LDA+SOC gives rhombohedral LiFeSnPbO6 (R3, rhombohedral) (remark: doubtful: it includes the strain energy of another functional's geometry) an E_mix (ref. LiFePb2O6 and LiFeSn2O6, both R3) of -36.08 meV/atom.